Relaxed structures from a DFT study of the etch step (*O)ZrF3 + HF(g) → *OH + ZrF4(g) (HF breaking the last Zr-O back bond; once the site has reacted with 2 HF; Zr in place of the reacting Si atom; the site also has a dative bond to *OH) on α-cristobalite SiO2(101) with 4.9 single silanols per nm²

They can include metastable forms, forms that only their symmetry keeps from distorting, and reference structures, such as a clean host or a free molecule. Many lattices were held, and may come from another functional. Learned potentials proposed many of the starting structures, and made any amorphous part.

A slab (4 F, 18 H, 63 O, 31 Si and 1 Zr atoms), relaxed in r2SCAN+rVV10 with the first 40 atoms held:
117
Lattice="12.8567 0 0 -2.0524 12.6918 0 0 0 25" pbc="T T F"
H 7.08 2.814 6
H 3.353 5.987 6
H -0.375 9.16 6
H 8.755 12.333 6
H 1.73 0.184 6.474
H 10.859 3.357 6.474
H 7.132 6.53 6.474
H 3.405 9.703 6.474
O 5.86 1.102 7.332
O 2.133 4.275 7.332
O 11.262 7.448 7.332
O 7.535 10.621 7.332
Si 6.589 2.542 7.355
Si 2.862 5.715 7.355
Si -0.866 8.888 7.355
Si 8.264 12.061 7.355
Si 2.254 0.295 7.843
O 9.267 0.518 7.774
Si 11.383 3.467 7.843
O 5.539 3.691 7.774
Si 7.656 6.64 7.843
O 1.812 6.864 7.774
Si 3.929 9.813 7.843
O 10.941 10.037 7.774
O 0 2.816 7.898
O 9.129 5.989 7.898
O 5.402 9.162 7.898
O 1.675 12.335 7.898
Si 5.232 0.017 8.345
O 2.383 1.84 8.29
Si 1.505 3.19 8.345
O 11.512 5.013 8.29
Si 10.634 6.363 8.345
O 7.785 8.186 8.29
Si 6.907 9.536 8.345
O 4.058 11.358 8.29
O 7.806 2.577 8.414
O 4.078 5.75 8.414
O 0.351 8.923 8.414
O 9.481 12.096 8.414
Si 9.102 1.715 8.848
Si 10.778 11.235 8.846
O 10.409 2.663 8.87
Si 5.379 4.895 8.851
O 6.679 5.853 8.863
Si 1.647 8.063 8.856
O 2.951 9.025 8.865
O -0.773 12.191 8.865
O 5.268 0.624 9.84
O 1.606 3.859 9.812
O 10.675 7.046 9.806
O 6.874 10.185 9.823
O 5.233 4.294 10.342
O 1.454 7.474 10.342
O 10.541 10.657 10.328
O 8.907 1.099 10.355
H 5.433 11.91 11.103
O 0.35 2.119 11.232
Si 4.722 0.423 11.343
Si 1.04 3.575 11.293
O 9.284 5.442 11.279
Si 10.125 6.82 11.306
Si 6.505 9.958 11.377
O 2.136 11.631 11.549
O 5.742 8.569 11.587
O -0.092 10.198 11.625
O 3.657 1.567 11.705
O -0.041 4.7 11.677
O 11.098 0.724 11.849
Si 9.667 1.434 11.752
Si 5.831 4.488 11.839
O 3.588 7.012 11.822
Si 2.087 7.611 11.833
O 9.151 8.014 11.753
Si -1.572 10.814 11.76
O 5.489 11.224 11.784
O 9.805 3.012 11.978
O 7.308 3.818 11.963
O 7.829 10.181 12.247
O -1.42 12.375 12.157
O 6.062 0.647 12.31
Si 12.632 1.033 12.28
Si 8.832 4.277 12.297
O 5.933 6.032 12.255
O 11.366 6.782 12.335
O 2.19 9.149 12.299
O 2.223 3.624 12.402
Si 1.307 10.497 12.39
H 6.263 1.572 12.529
Si 5.041 7.375 12.455
Si 3.51 2.748 12.825
O 4.873 3.623 12.819
Si -0.224 5.885 12.772
O 1.127 6.771 12.83
Si 9.007 9.221 12.825
O 10.393 10.054 12.865
O 8.735 0.818 12.976
O -0.184 1.63 13.788
O 8.926 4.706 13.845
H 9.184 0.833 13.851
O 0.896 10.978 13.871
O 4.938 7.759 14.004
Zr 5.128 12.064 13.957
H 9.778 4.969 14.215
O -0.642 5.277 14.218
F 5.894 10.221 14.246
F 3.47 11.046 14.154
O 3.253 2.136 14.296
H 5.161 8.675 14.252
O 8.618 8.681 14.288
H 0.545 1.351 14.352
H 1.657 11.089 14.458
H -0.098 4.583 14.602
H 7.831 9.066 14.692
H 4.015 1.765 14.761
F 6.193 0.788 14.889
F 6.568 12.512 15.216

A slab (4 F, 18 H, 63 O, 31 Si and 1 Zr atoms), relaxed in r2SCAN+rVV10 with the first 40 atoms held:
117
Lattice="12.8567 0 0 -2.0524 12.6918 0 0 0 25" pbc="T T F"
H 7.08 2.814 6
H 3.353 5.987 6
H -0.375 9.16 6
H 8.755 12.333 6
H 1.73 0.184 6.474
H 10.859 3.357 6.474
H 7.132 6.53 6.474
H 3.405 9.703 6.474
O 5.86 1.102 7.332
O 2.133 4.275 7.332
O 11.262 7.448 7.332
O 7.535 10.621 7.332
Si 6.589 2.542 7.355
Si 2.862 5.715 7.355
Si -0.866 8.888 7.355
Si 8.264 12.061 7.355
Si 2.254 0.295 7.843
O 9.267 0.518 7.774
Si 11.383 3.467 7.843
O 5.539 3.691 7.774
Si 7.656 6.64 7.843
O 1.812 6.864 7.774
Si 3.929 9.813 7.843
O 10.941 10.037 7.774
O 0 2.816 7.898
O 9.129 5.989 7.898
O 5.402 9.162 7.898
O 1.675 12.335 7.898
Si 5.232 0.017 8.345
O 2.383 1.84 8.29
Si 1.505 3.19 8.345
O 11.512 5.013 8.29
Si 10.634 6.363 8.345
O 7.785 8.186 8.29
Si 6.907 9.536 8.345
O 4.058 11.358 8.29
O 7.806 2.577 8.414
O 4.078 5.75 8.414
O 0.351 8.923 8.414
O 9.481 12.096 8.414
Si 9.106 1.717 8.849
Si 10.78 11.237 8.845
O 10.41 2.667 8.873
Si 5.376 4.895 8.854
O 6.681 5.848 8.864
Si 1.649 8.061 8.856
O 2.949 9.028 8.864
O -0.77 12.192 8.864
O 5.242 0.628 9.836
O 1.597 3.879 9.802
O 10.659 7.008 9.82
O 6.893 10.189 9.826
O 1.469 7.459 10.338
O 10.556 10.664 10.329
O 8.917 1.108 10.358
O 5.204 4.314 10.352
H 5.492 11.937 11.119
O 0.329 2.134 11.197
Si 4.708 0.497 11.346
Si 0.991 3.606 11.268
O 9.205 5.404 11.279
Si 10.05 6.788 11.299
Si 6.41 9.937 11.348
O 5.601 8.554 11.439
O -0.1 4.732 11.626
O 3.624 1.634 11.654
O 9.081 8.011 11.679
O -0.103 10.242 11.703
O 5.386 11.196 11.736
O 2.18 11.707 11.694
Si 9.64 1.401 11.791
Si -1.602 10.833 11.782
O 11.101 0.76 11.908
Si 5.752 4.512 11.868
Si 2.034 7.622 11.853
O 7.21 3.789 12.006
O 3.52 6.995 11.963
O 9.685 2.975 12.074
O 6.086 0.836 12.244
H 6.464 1.731 12.162
O -1.444 12.393 12.177
Si 12.643 1.074 12.292
Si 8.739 4.268 12.334
O 5.908 6.059 12.271
O 2.171 9.174 12.26
O 7.667 10.055 12.336
O 2.148 3.671 12.398
O 11.259 6.756 12.367
Si 5.016 7.406 12.444
Si 1.311 10.526 12.45
Si 3.425 2.776 12.813
O 4.757 3.696 12.847
Si -0.3 5.881 12.762
O 1.014 6.823 12.822
Si 8.949 9.172 12.812
O 10.301 10.066 12.83
O 8.749 0.619 12.933
H 9.295 0.11 13.566
O -0.107 1.71 13.78
O 8.812 4.774 13.857
Zr 4.82 12.222 13.93
O 5.149 7.9 13.968
O 0.988 10.923 13.966
F 4.106 10.392 14.143
H 0.731 1.578 14.246
O 3.101 2.082 14.232
H 9.664 5.009 14.243
O -0.674 5.214 14.19
H 4.751 8.765 14.19
O 8.739 8.587 14.293
H 1.675 11.449 14.415
H 3.732 1.406 14.541
H -0.198 4.429 14.477
F 2.884 12.651 14.455
H 7.842 8.424 14.603
F 6.484 11.411 14.575
F 7.199 0.934 15.181

A slab (4 F, 18 H, 63 O, 31 Si and 1 Zr atoms), relaxed in r2SCAN+rVV10 with the first 40 atoms held:
117
Lattice="12.8567 0 0 -2.0524 12.6918 0 0 0 25" pbc="T T F"
H 7.08 2.814 6
H 3.353 5.987 6
H -0.375 9.16 6
H 8.755 12.333 6
H 1.73 0.184 6.474
H 10.859 3.357 6.474
H 7.132 6.53 6.474
H 3.405 9.703 6.474
O 5.86 1.102 7.332
O 2.133 4.275 7.332
O 11.262 7.448 7.332
O 7.535 10.621 7.332
Si 6.589 2.542 7.355
Si 2.862 5.715 7.355
Si -0.866 8.888 7.355
Si 8.264 12.061 7.355
Si 2.254 0.295 7.843
O 9.267 0.518 7.774
Si 11.383 3.467 7.843
O 5.539 3.691 7.774
Si 7.656 6.64 7.843
O 1.812 6.864 7.774
Si 3.929 9.813 7.843
O 10.941 10.037 7.774
O 0 2.816 7.898
O 9.129 5.989 7.898
O 5.402 9.162 7.898
O 1.675 12.335 7.898
Si 5.232 0.017 8.345
O 2.383 1.84 8.29
Si 1.505 3.19 8.345
O 11.512 5.013 8.29
Si 10.634 6.363 8.345
O 7.785 8.186 8.29
Si 6.907 9.536 8.345
O 4.058 11.358 8.29
O 7.806 2.577 8.414
O 4.078 5.75 8.414
O 0.351 8.923 8.414
O 9.481 12.096 8.414
Si 9.11 1.723 8.84
O 10.409 2.674 8.864
Si 5.376 4.892 8.851
O 6.679 5.844 8.862
Si 1.65 8.06 8.851
O 2.946 9.026 8.864
Si 10.78 11.24 8.852
O -0.77 12.192 8.863
O 1.503 3.887 9.789
O 10.618 7.045 9.809
O 6.981 10.132 9.83
O 5.265 0.604 9.881
O 8.933 1.106 10.331
O 5.172 4.279 10.329
O 1.455 7.454 10.334
O 10.59 10.703 10.363
H 5.526 12.057 10.789
O 0.003 2.285 11.216
Si 0.794 3.7 11.217
Si 6.179 10.028 11.234
Si 4.535 0.464 11.32
O 8.996 5.623 11.29
Si 9.91 6.955 11.26
O 5.332 8.652 11.32
O 5.171 11.295 11.266
O 1.625 11.78 11.324
O -0.228 4.908 11.519
O 8.991 8.247 11.546
O 3.555 1.721 11.59
Si 9.402 1.567 11.823
O 9.575 3.164 11.899
Si 5.643 4.565 11.856
Si 1.892 7.69 11.877
Si 10.978 10.998 11.905
O 7.107 3.943 12.119
O 5.755 6.147 12.118
O 3.362 7.119 12.176
O 1.94 9.281 12.172
O -0.433 10.347 12.245
O -1.707 12.575 12.213
O 10.816 0.919 12.253
O 1.976 3.744 12.312
Si 8.639 4.424 12.319
Si 1.135 10.637 12.35
Si 12.389 1.269 12.394
O 11.087 6.893 12.37
Si 4.923 7.5 12.391
O 7.29 10.083 12.407
H 6.527 0.66 12.488
O 5.574 0.403 12.618
O 8.183 1.012 12.739
Si 3.275 2.874 12.72
Si -0.477 5.988 12.709
O 4.579 3.824 12.829
O 0.82 6.952 12.832
Si 8.654 9.28 12.764
O 9.882 10.336 12.872
H 8.265 0.784 13.68
F 4.112 10.342 13.692
O -0.159 1.952 13.837
O 8.868 4.843 13.859
O 5.316 7.943 13.9
O 1.501 11.222 13.881
H 0.777 1.987 14.104
O 2.801 2.223 14.122
H 9.76 5.079 14.147
O -0.845 5.224 14.094
O 8.507 8.532 14.183
H 4.942 8.801 14.154
H -0.473 4.349 14.255
H 0.796 11.72 14.316
H 7.642 8.149 14.378
H 3.423 1.706 14.675
Zr 3.559 11.894 14.748
F 7.307 0.108 14.985
F 4.347 0.603 15.354
F 3.431 10.903 16.354

A slab (4 F, 18 H, 63 O, 31 Si and 1 Zr atoms), relaxed in r2SCAN+rVV10 with the first 40 atoms held:
117
Lattice="12.8567 0 0 -2.0524 12.6918 0 0 0 25" pbc="T T F"
H 7.08 2.814 6
H 3.353 5.987 6
H -0.375 9.16 6
H 8.755 12.333 6
H 1.73 0.184 6.474
H 10.859 3.357 6.474
H 7.132 6.53 6.474
H 3.405 9.703 6.474
O 5.86 1.102 7.332
O 2.133 4.275 7.332
O 11.262 7.448 7.332
O 7.535 10.621 7.332
Si 6.589 2.542 7.355
Si 2.862 5.715 7.355
Si -0.866 8.888 7.355
Si 8.264 12.061 7.355
Si 2.254 0.295 7.843
O 9.267 0.518 7.774
Si 11.383 3.467 7.843
O 5.539 3.691 7.774
Si 7.656 6.64 7.843
O 1.812 6.864 7.774
Si 3.929 9.813 7.843
O 10.941 10.037 7.774
O 0 2.816 7.898
O 9.129 5.989 7.898
O 5.402 9.162 7.898
O 1.675 12.335 7.898
Si 5.232 0.017 8.345
O 2.383 1.84 8.29
Si 1.505 3.19 8.345
O 11.512 5.013 8.29
Si 10.634 6.363 8.345
O 7.785 8.186 8.29
Si 6.907 9.536 8.345
O 4.058 11.358 8.29
O 7.806 2.577 8.414
O 4.078 5.75 8.414
O 0.351 8.923 8.414
O 9.481 12.096 8.414
Si 9.113 1.725 8.837
O 10.409 2.683 8.863
Si 5.376 4.891 8.85
O 6.679 5.843 8.865
Si 1.651 8.061 8.85
O 2.947 9.026 8.866
Si 10.78 11.24 8.851
O -0.77 12.191 8.864
O 1.5 3.886 9.789
O 10.627 7.026 9.818
O 6.961 10.129 9.833
O 5.239 0.607 9.881
O 8.968 1.138 10.334
O 5.167 4.27 10.326
O 1.451 7.456 10.334
O 10.584 10.701 10.361
O 0.051 2.234 11.218
Si 0.803 3.672 11.218
Si 4.504 0.44 11.309
O 9.05 5.535 11.287
Si 9.931 6.894 11.269
O 5.39 8.558 11.278
Si 6.199 9.963 11.252
O 1.641 11.731 11.319
O 5.154 11.179 11.428
O -0.245 4.853 11.534
O 3.497 1.677 11.583
O 8.991 8.167 11.57
H 5.569 12 11.734
Si 9.439 1.516 11.832
Si 5.651 4.512 11.855
Si 1.908 7.657 11.874
Si 10.998 10.955 11.902
O 9.583 3.098 12.061
O 7.118 3.88 12.093
O 3.38 7.074 12.14
O 10.858 0.864 12.235
O 5.77 6.083 12.166
O 1.969 9.242 12.212
O -0.413 10.286 12.207
O 1.992 3.747 12.305
Si 8.635 4.385 12.349
Si 1.148 10.594 12.349
O -1.669 12.525 12.251
Si 12.426 1.225 12.398
O 11.102 6.85 12.385
Si 4.94 7.449 12.379
O 7.328 10.023 12.409
H 6.433 0.766 12.527
O 5.523 0.403 12.632
O 8.223 0.835 12.69
Si 3.262 2.839 12.713
Si -0.461 5.943 12.722
O 4.6 3.74 12.82
O 0.841 6.903 12.822
Si 8.684 9.219 12.777
O 9.916 10.271 12.869
H 8.251 0.695 13.653
O -0.145 1.926 13.836
O 8.782 4.886 13.876
O 5.305 7.933 13.88
F 4.033 10.288 13.861
O 1.467 11.212 13.882
H 0.79 1.977 14.108
O 2.768 2.208 14.118
O -0.805 5.193 14.118
H 4.906 8.782 14.13
H -0.489 4.29 14.245
H 9.655 5.153 14.191
O 8.543 8.494 14.208
H 0.751 11.737 14.266
H 7.68 8.108 14.407
H 3.369 1.687 14.688
Zr 3.487 11.896 14.819
F 7.216 0.17 14.957
F 4.235 0.576 15.402
F 3.438 11.014 16.488

A slab (4 F, 18 H, 63 O, 31 Si and 1 Zr atoms), relaxed in r2SCAN+rVV10 with the first 40 atoms held:
117
Lattice="12.8567 0 0 -2.0524 12.6918 0 0 0 25" pbc="T T F"
H 7.08 2.814 6
H 3.353 5.987 6
H -0.375 9.16 6
H 8.755 12.333 6
H 1.73 0.184 6.474
H 10.859 3.357 6.474
H 7.132 6.53 6.474
H 3.405 9.703 6.474
O 5.86 1.102 7.332
O 2.133 4.275 7.332
O 11.262 7.448 7.332
O 7.535 10.621 7.332
Si 6.589 2.542 7.355
Si 2.862 5.715 7.355
Si -0.866 8.888 7.355
Si 8.264 12.061 7.355
Si 2.254 0.295 7.843
O 9.267 0.518 7.774
Si 11.383 3.467 7.843
O 5.539 3.691 7.774
Si 7.656 6.64 7.843
O 1.812 6.864 7.774
Si 3.929 9.813 7.843
O 10.941 10.037 7.774
O 0 2.816 7.898
O 9.129 5.989 7.898
O 5.402 9.162 7.898
O 1.675 12.335 7.898
Si 5.232 0.017 8.345
O 2.383 1.84 8.29
Si 1.505 3.19 8.345
O 11.512 5.013 8.29
Si 10.634 6.363 8.345
O 7.785 8.186 8.29
Si 6.907 9.536 8.345
O 4.058 11.358 8.29
O 7.806 2.577 8.414
O 4.078 5.75 8.414
O 0.351 8.923 8.414
O 9.481 12.096 8.414
Si 9.107 1.716 8.855
O 10.407 2.67 8.866
Si 5.376 4.895 8.853
O 6.677 5.852 8.863
Si 1.645 8.061 8.852
O 2.951 9.021 8.866
Si 10.781 11.238 8.852
O -0.767 12.189 8.864
O 1.562 3.898 9.784
O 10.653 7.019 9.818
O 6.936 10.16 9.836
O 5.248 0.608 9.861
O 8.92 1.094 10.348
O 1.419 7.464 10.331
O 10.571 10.684 10.349
O 5.194 4.322 10.352
H 5.601 11.986 11.02
O 0.2 2.182 11.166
Si 0.899 3.637 11.223
Si 4.59 0.474 11.335
O 9.092 5.501 11.267
Si 9.996 6.841 11.28
Si 6.352 9.904 11.311
O 5.444 8.582 11.36
O 1.936 11.7 11.53
O 3.545 1.671 11.598
O -0.177 4.789 11.55
O 9.066 8.111 11.619
O 5.437 11.263 11.65
Si 9.517 1.467 11.838
Si 5.702 4.537 11.879
Si 1.937 7.629 11.857
Si -1.717 10.911 11.853
O 10.981 0.82 12.028
O 9.652 3.067 11.977
O 3.417 6.992 11.989
O -0.25 10.258 11.968
O 7.163 3.864 12.078
O -1.55 12.477 12.205
Si 12.529 1.162 12.316
O 2.07 3.717 12.331
Si 8.705 4.331 12.321
O 5.819 6.099 12.266
O 2.087 9.184 12.254
O 5.822 0.678 12.444
H 6.239 1.556 12.42
O 11.171 6.776 12.385
Si 4.914 7.434 12.405
O 7.483 9.953 12.444
Si 1.255 10.551 12.472
Si -0.389 5.88 12.736
Si 3.336 2.812 12.759
O 4.683 3.715 12.836
O 0.909 6.847 12.826
Si 8.864 9.173 12.833
O 8.505 0.851 12.913
O 10.106 10.201 12.866
O -0.118 1.87 13.767
Zr 5.331 12.173 13.81
O 8.862 4.816 13.85
O 5.076 7.981 13.915
F 4.057 10.64 13.909
O 1.228 11.018 14.015
O -0.734 5.128 14.131
H 4.66 8.834 14.116
H 0.765 1.784 14.16
O 2.937 2.135 14.16
H 9.745 5.018 14.186
H -0.41 4.226 14.252
O 8.747 8.486 14.28
H 2.066 10.918 14.482
H 7.888 8.172 14.577
H 3.567 2.043 14.905
F 6.651 11.32 14.867
F 6.526 0.577 15.187
H 5.421 1.421 15.835
F 4.672 1.932 16.126

A slab (4 F, 18 H, 63 O, 31 Si and 1 Zr atoms), relaxed in r2SCAN+rVV10 with the first 40 atoms held:
117
Lattice="12.8567 0 0 -2.0524 12.6918 0 0 0 25" pbc="T T F"
H 7.08 2.814 6
H 3.353 5.987 6
H -0.375 9.16 6
H 8.755 12.333 6
H 1.73 0.184 6.474
H 10.859 3.357 6.474
H 7.132 6.53 6.474
H 3.405 9.703 6.474
O 5.86 1.102 7.332
O 2.133 4.275 7.332
O 11.262 7.448 7.332
O 7.535 10.621 7.332
Si 6.589 2.542 7.355
Si 2.862 5.715 7.355
Si -0.866 8.888 7.355
Si 8.264 12.061 7.355
Si 2.254 0.295 7.843
O 9.267 0.518 7.774
Si 11.383 3.467 7.843
O 5.539 3.691 7.774
Si 7.656 6.64 7.843
O 1.812 6.864 7.774
Si 3.929 9.813 7.843
O 10.941 10.037 7.774
O 0 2.816 7.898
O 9.129 5.989 7.898
O 5.402 9.162 7.898
O 1.675 12.335 7.898
Si 5.232 0.017 8.345
O 2.383 1.84 8.29
Si 1.505 3.19 8.345
O 11.512 5.013 8.29
Si 10.634 6.363 8.345
O 7.785 8.186 8.29
Si 6.907 9.536 8.345
O 4.058 11.358 8.29
O 7.806 2.577 8.414
O 4.078 5.75 8.414
O 0.351 8.923 8.414
O 9.481 12.096 8.414
Si 9.099 1.714 8.849
Si 5.379 4.896 8.845
O 10.407 2.661 8.866
O 6.677 5.856 8.863
Si 1.647 8.062 8.854
O 2.952 9.023 8.865
Si 10.781 11.238 8.859
O -0.767 12.19 8.864
O 5.254 0.626 9.847
O 1.58 3.844 9.815
O 10.659 7.034 9.812
O 6.939 10.162 9.837
O 8.836 1.089 10.327
O 5.211 4.305 10.335
O 1.442 7.466 10.338
O 10.591 10.695 10.363
H 5.6 11.997 11.004
O 9.152 5.459 11.24
Si 4.606 0.48 11.317
O 0.208 2.176 11.264
Si 0.941 3.61 11.276
Si 10.015 6.826 11.276
Si 6.358 9.922 11.317
O 5.45 8.6 11.372
O 1.963 11.703 11.511
O 3.57 1.672 11.609
O -0.112 4.793 11.573
O 9.04 8.058 11.636
O 5.444 11.282 11.646
O 10.945 0.707 11.828
Si 9.505 1.424 11.789
Si 5.749 4.533 11.846
O 9.694 3.019 11.945
Si 1.966 7.635 11.863
Si -1.716 10.91 11.88
O 7.207 3.85 12.04
O 3.445 6.997 12.007
O -0.23 10.295 11.997
O 5.867 6.1 12.207
O 2.11 9.194 12.25
Si 12.431 1.128 12.322
Si 8.756 4.291 12.29
O -1.601 12.466 12.286
O 5.859 0.69 12.402
H 6.264 1.575 12.378
O 2.1 3.676 12.406
O 11.2 6.775 12.371
Si 4.955 7.423 12.399
O 7.497 9.962 12.446
Si 1.286 10.564 12.469
Si -0.357 5.89 12.744
Si 3.402 2.803 12.787
O 4.735 3.728 12.812
O 0.933 6.868 12.84
Si 8.86 9.145 12.834
O 8.525 0.854 12.919
O 10.127 10.136 12.865
O 12.434 1.887 13.756
O 8.92 4.776 13.82
Zr 5.284 12.232 13.81
O 5.162 7.92 13.921
F 4.246 10.536 13.948
O 1.337 11.051 14.008
O -0.715 5.141 14.139
H 4.792 8.792 14.138
O 3.16 2.146 14.234
H 9.809 4.957 14.153
H -0.374 4.245 14.265
O 8.717 8.486 14.293
H 12.072 1.352 14.48
H 7.889 8.05 14.519
H 2.137 10.818 14.491
H 3.89 1.728 14.702
F 6.737 11.59 14.95
H 8.236 12.117 15.013
F 9.119 12.462 14.978
F 6.336 0.564 15.077

A slab (4 F, 18 H, 63 O, 31 Si and 1 Zr atoms), relaxed in r2SCAN+rVV10 with the first 40 atoms held:
117
Lattice="12.8567 0 0 -2.0524 12.6918 0 0 0 25" pbc="T T F"
H 7.08 2.814 6
H 3.353 5.987 6
H -0.375 9.16 6
H 8.755 12.333 6
H 1.73 0.184 6.474
H 10.859 3.357 6.474
H 7.132 6.53 6.474
H 3.405 9.703 6.474
O 5.86 1.102 7.332
O 2.133 4.275 7.332
O 11.262 7.448 7.332
O 7.535 10.621 7.332
Si 6.589 2.542 7.355
Si 2.862 5.715 7.355
Si -0.866 8.888 7.355
Si 8.264 12.061 7.355
Si 2.254 0.295 7.843
O 9.267 0.518 7.774
Si 11.383 3.467 7.843
O 5.539 3.691 7.774
Si 7.656 6.64 7.843
O 1.812 6.864 7.774
Si 3.929 9.813 7.843
O 10.941 10.037 7.774
O 0 2.816 7.898
O 9.129 5.989 7.898
O 5.402 9.162 7.898
O 1.675 12.335 7.898
Si 5.232 0.017 8.345
O 2.383 1.84 8.29
Si 1.505 3.19 8.345
O 11.512 5.013 8.29
Si 10.634 6.363 8.345
O 7.785 8.186 8.29
Si 6.907 9.536 8.345
O 4.058 11.358 8.29
O 7.806 2.577 8.414
O 4.078 5.75 8.414
O 0.351 8.923 8.414
O 9.481 12.096 8.414
Si 9.103 1.714 8.851
O 10.406 2.667 8.866
Si 5.376 4.895 8.852
O 6.679 5.851 8.866
Si 1.647 8.063 8.852
O 2.953 9.023 8.865
Si 10.781 11.237 8.852
O -0.768 12.19 8.863
O 5.293 0.627 9.847
O 1.54 3.877 9.802
O 10.641 7.011 9.822
O 6.941 10.164 9.835
O 8.886 1.071 10.326
O 5.18 4.321 10.35
O 1.436 7.485 10.34
O 10.587 10.664 10.344
H 5.515 11.899 11.03
Si 4.617 0.431 11.298
O 0.238 2.185 11.264
Si 0.928 3.642 11.276
O 9.173 5.461 11.333
Si 10.038 6.825 11.309
Si 6.392 9.868 11.313
O 5.557 8.499 11.357
O 1.965 11.647 11.398
O 3.545 1.596 11.58
O -0.125 4.801 11.64
O 9.075 8.07 11.666
O 5.411 11.177 11.674
Si 9.536 1.394 11.799
Si -1.686 10.888 11.842
O 10.997 0.722 11.888
Si 5.729 4.473 11.869
O 3.472 6.997 11.948
Si 1.993 7.639 11.854
O 9.677 2.989 11.977
O 7.199 3.803 11.99
O -0.214 10.237 11.954
O -1.515 12.453 12.189
Si 12.504 1.106 12.321
O 2.144 3.709 12.345
Si 8.734 4.258 12.315
O 5.836 6.021 12.317
O 2.142 9.191 12.276
O 5.816 0.608 12.447
O 11.243 6.809 12.376
Si 4.971 7.385 12.406
O 7.528 9.973 12.437
Si 1.296 10.557 12.414
H 6.164 1.515 12.502
Si 3.366 2.741 12.736
O 4.743 3.596 12.814
Si -0.323 5.93 12.8
O 0.993 6.869 12.849
Si 8.891 9.167 12.85
O 8.561 0.757 12.898
O 10.154 10.17 12.864
O 12.5 1.697 13.823
O 8.94 4.748 13.841
Zr 5.369 12.125 13.82
O 5.106 7.96 13.91
O 1.328 11.164 13.919
F 4.051 10.629 13.989
O 2.972 2.05 14.147
H 4.651 8.794 14.109
H 0.482 1.924 14.241
O -0.525 5.285 14.262
O 8.74 8.532 14.316
H 3.321 1.181 14.37
H 2.146 10.949 14.388
H 8.434 4.256 14.507
H 11.439 5.001 14.489
H 7.857 8.34 14.647
F 6.651 11.27 14.924
F 6.631 0.686 15.107
H 6.919 2.241 15.225
F 7.088 3.172 15.155

A slab (4 F, 18 H, 63 O, 31 Si and 1 Zr atoms), relaxed in r2SCAN+rVV10 with the first 40 atoms held:
117
Lattice="12.8567 0 0 -2.0524 12.6918 0 0 0 25" pbc="T T F"
H 7.08 2.814 6
H 3.353 5.987 6
H -0.375 9.16 6
H 8.755 12.333 6
H 1.73 0.184 6.474
H 10.859 3.357 6.474
H 7.132 6.53 6.474
H 3.405 9.703 6.474
O 5.86 1.102 7.332
O 2.133 4.275 7.332
O 11.262 7.448 7.332
O 7.535 10.621 7.332
Si 6.589 2.542 7.355
Si 2.862 5.715 7.355
Si -0.866 8.888 7.355
Si 8.264 12.061 7.355
Si 2.254 0.295 7.843
O 9.267 0.518 7.774
Si 11.383 3.467 7.843
O 5.539 3.691 7.774
Si 7.656 6.64 7.843
O 1.812 6.864 7.774
Si 3.929 9.813 7.843
O 10.941 10.037 7.774
O 0 2.816 7.898
O 9.129 5.989 7.898
O 5.402 9.162 7.898
O 1.675 12.335 7.898
Si 5.232 0.017 8.345
O 2.383 1.84 8.29
Si 1.505 3.19 8.345
O 11.512 5.013 8.29
Si 10.634 6.363 8.345
O 7.785 8.186 8.29
Si 6.907 9.536 8.345
O 4.058 11.358 8.29
O 7.806 2.577 8.414
O 4.078 5.75 8.414
O 0.351 8.923 8.414
O 9.481 12.096 8.414
Si 9.107 1.716 8.855
O 10.407 2.67 8.866
Si 5.376 4.895 8.853
O 6.677 5.853 8.863
Si 1.645 8.061 8.852
O 2.951 9.021 8.865
Si 10.781 11.238 8.852
O -0.767 12.189 8.864
O 1.561 3.895 9.786
O 10.65 7.02 9.817
O 6.936 10.162 9.836
O 5.245 0.607 9.861
O 8.916 1.093 10.346
O 1.421 7.463 10.33
O 10.57 10.682 10.348
O 5.197 4.321 10.352
H 5.591 11.98 11.023
O 0.198 2.178 11.166
Si 0.899 3.633 11.225
Si 4.59 0.47 11.335
O 9.098 5.494 11.268
Si 9.997 6.838 11.281
Si 6.356 9.903 11.311
O 5.452 8.577 11.356
O 1.94 11.695 11.53
O 3.544 1.666 11.603
O -0.177 4.784 11.554
O 9.06 8.102 11.622
O 5.436 11.257 11.655
Si 9.518 1.459 11.836
Si 5.706 4.534 11.878
Si 1.943 7.625 11.854
Si -1.713 10.904 11.851
O 10.981 0.808 12.015
O 9.656 3.059 11.978
O 3.423 6.988 11.983
O -0.246 10.251 11.96
O 7.167 3.858 12.075
O -1.547 12.471 12.204
Si 12.527 1.154 12.312
O 2.07 3.711 12.334
Si 8.709 4.324 12.321
O 5.825 6.097 12.265
O 2.093 9.18 12.254
O 5.825 0.673 12.44
H 6.241 1.552 12.417
O 11.175 6.778 12.381
Si 4.92 7.431 12.402
O 7.487 9.953 12.444
Si 1.257 10.544 12.469
Si -0.386 5.88 12.735
Si 3.339 2.81 12.762
O 4.685 3.714 12.833
O 0.915 6.843 12.824
Si 8.865 9.169 12.834
O 8.509 0.845 12.913
O 10.111 10.193 12.864
O -0.129 1.858 13.766
Zr 5.331 12.174 13.814
O 8.865 4.808 13.851
O 5.08 7.982 13.911
F 4.055 10.642 13.916
O 1.222 11.011 14.012
O -0.736 5.138 14.134
H 4.658 8.832 14.114
H 0.744 1.76 14.177
O 2.955 2.137 14.169
H 9.748 5.018 14.183
H -0.396 4.247 14.276
O 8.752 8.489 14.284
H 2.06 10.927 14.481
H 7.904 8.135 14.568
H 3.589 2.088 14.913
F 6.648 11.329 14.881
F 6.524 0.59 15.179
H 5.463 1.501 15.827
F 4.737 2.046 16.116
